the Sc2Ni2In (201) surface in P4/mbm, tetragonal was studied in PET-MAD, where its MLIP transition-state energy for N2 dissociation on MLIP-relaxed structures equals -0.11 eV, its MLIP molecular adsorption energy of N2 (MLIP-relaxed structures) equals -1.03 eV and its MLIP energy of adjacent coadsorbed N2 fragments (MLIP-relaxed structures) equals -2.10 eV.